First-principles data

La$_{2}$CoInSn [P4/mmm, no. 123]
functional: DFT-r2SCAN
remark: metallic, and in good metals electrons carry most of the heat
Pugh's ratio B/G: 1.89
longitudinal wave velocity: 3.86 km/s
S-wave velocity V$_{S}$: 2.15 km/s
average acoustic velocity: 2.39 km/s
Debye temperature: 237 K
glass limit of κ$_{lat}$: 0.50 W/mK

HfTiZn4 [F-43m]
functional: DFT-r2SCAN
volume-normalized absorption cross section of a small nanosphere in water (400–700 nm): 17 μm²/μm³
volume-normalized absorption cross section of a small nanosphere in water (700–1350 nm): 4.9 μm²/μm³

Ba$_{2}$Bi$_{2}$O$_{5}$ [P2$_{1}$/c, no. 14]
functional: r2SCAN shifted to the HSE06 gap
n(589 nm) at 26° from the a axis: 2.21
b-axis refractive index at 589 nm: 2.24
refractive index n for 589 nm light polarised at 16° to the c axis: 2.34

TlAuH$_{2}$Cl$_{8}$ [P$\bar{1}$, no. 2]
functional: r2SCAN+rVV10
modulus of rigidity (G): 5.1 GPa
Young's modulus: 13.1 GPa
Poisson coefficient: 0.29
crystal density: 3.86 g cm⁻³
bulk modulus B: 10.0 GPa
universal anisotropy index A^U: 3.3

BaPt$_{6}$Si$_{4}$ [P1, no. 1]
functional: DFT-r2SCAN
reflectivity at 450 nm: 45 %
reflectivity at 550 nm: 47 %
reflectivity at 633 nm: 52 %
reflectivity at 650 nm: 53 %

SrY(BO$_{3}$)$_{2}$ [C2/c, no. 15]
functional: DFT-r2SCAN
nearest-neighbour B–O distance: 1.36 Å
nearest-neighbour Y–O distance: 2.25 Å
nearest-neighbour Sr–O distance: 2.53 Å

Ba$_{5}$Sb [C2/m, no. 12]
functional: DFT-r2SCAN
total m$_{s}$ (with SOC): 0.44 μB per formula unit

Y$_{4}$Co$_{16}$B$_{3}$C [P$\bar{6}$m2, no. 187]
functional: DFT-r2SCAN
C atomic magnetic moment μ(C): -0.03 Bohr magnetons